PBE0-D3(BJ)//ωB97X-D3(BJ) predicts that the ionizing electron–SnF2(NH2) collision in the gas phase that yields the SnF2 cation, a neutral NH2 fragment and 2 free electrons (remark: not checked against measurements) has a thermodynamic threshold (T = 0 K) of 12.03 eV.

ωB97M-V//ωB97X-D3(BJ) predicts that the gas-phase ion-pair formation e⁻ + ZnH(OEt) → ZnH⁻ + OEt⁺ (rearranged) + e⁻ (remark: not checked against measurements) has a thermodynamic threshold (T = 0 K) of 9.11 eV.

CCSD(T)//ωB97X-D3(BJ) gives the gas-phase dissociative ionization e⁻ + SeHMe → SeMe⁺ + H + 2 e⁻ (remark: not checked against measurements) a thermodynamic threshold (T = 0 K) of 12.04 eV.

PBE0-D3(BJ)//ωB97X-D3(BJ) predicts that the gas-phase dissociative ionization e⁻ + HiPr-amd → iPr-amd⁺ (rearranged) + H + 2 e⁻ (parent molecule: N,N'-diisopropylacetamidine) has a thermodynamic threshold (T = 0 K) of 9.52 eV.

r2SCAN-D4//ωB97X-D3(BJ) gives the electron-induced loss of a singly charged fluorine cation from gas-phase CHFI2 leaving neutral CHI2 and 2 free electrons a thermodynamic threshold (T = 0 K) of 21.84 eV.

CCSD(T)//ωB97X-D3(BJ) gives the process e⁻ + Ru(CO)3(N2) → Ru(CO)2(N2)⁻ + CO (DEA, gas phase) (remark: not checked against measurements; some of this molecule's thresholds have a large triples correction) a thermodynamic threshold (T = 0 K) of 0.13 eV.

PBE0-D3(BJ)//ωB97X-D3(BJ) gives the gas-phase dissociative ionization e⁻ + i-C3F7 → CF3CF + CF3⁺ + 2 e⁻ (parent molecule: heptafluoroisopropyl radical) (remark: not checked against measurements) a thermodynamic threshold (T = 0 K) of 12.98 eV.

PBE0-D3(BJ)//ωB97X-D3(BJ) gives the gas-phase ion-pair formation e⁻ + triazole → C2H2N3⁺ (SMILES C1=NC=N[N]1) + H⁻ + e⁻ (parent molecule: 1,2,4-triazole) (remark: not checked against measurements; a ground state's spin is unsure) a thermodynamic threshold (T = 0 K) of 14.16 eV.

r2SCAN-D4//ωB97X-D3(BJ) predicts that the gas-phase dipolar dissociation e⁻ + CuCl(N2) → CuCl⁻ + N2⁺ + e⁻ (remark: not checked against measurements) has a thermodynamic threshold (T = 0 K) of 15.45 eV.

PBE0-D3(BJ)//ωB97X-D3(BJ) predicts that gas-phase dissociative attachment (e + GeH(OH)3 → OH⁻ + GeH(OH)2) (remark: not checked against measurements) has a thermodynamic threshold (T = 0 K) of 2.76 eV.

PBE0-D3(BJ)//ωB97X-D3(BJ) predicts that the Hf(O)H⁻ + H dissociation channel of electron attachment to an isolated Hf(O)H2 molecule (remark: not checked against measurements) has a thermodynamic threshold (T = 0 K) of 1.53 eV.

B2GP-PLYP-D3(BJ)//ωB97X-D3(BJ) gives dissociative ionization of gaseous SiF3(SH) by electron impact to give SiF3 + SH⁺ + 2 e⁻ (remark: not checked against measurements) a thermodynamic threshold (T = 0 K) of 14.34 eV.

CCSD(T)//ωB97X-D3(BJ) gives dissociative ionization of gaseous TaO(NH2)2 by electron impact to give TaO(NH2) + NH2⁺ + 2 e⁻ (remark: not checked against measurements) a thermodynamic threshold (T = 0 K) of 15.63 eV.

B2GP-PLYP-D3(BJ)//ωB97X-D3(BJ) predicts that the gas-phase ion-pair formation e⁻ + SiH3(NsBu2) → SiH3⁻ + NsBu2⁺ (rearranged) + e⁻ (remark: not checked against measurements) has a thermodynamic threshold (T = 0 K) of 6.94 eV.

CCSD(T)//ωB97X-D3(BJ) gives the SnCl⁻ + Cl dissociation channel of electron attachment to an isolated SnCl2 molecule (remark: not checked against measurements) a thermodynamic threshold (T = 0 K) of 2.53 eV.

r2SCAN-D4//ωB97X-D3(BJ) predicts that the gas-phase dissociative electron attachment e⁻ + NHtBu → tBu + NH⁻ (parent molecule: tert-butylaminyl radical) (remark: not checked against measurements) has a thermodynamic threshold (T = 0 K) of 2.81 eV.